Computed values

compound	space group	system	method	surface energy γ [J/m²]
HfTaNiSi2	C2/m	(010) surface, 7.6 Å film	PBEsol	2.63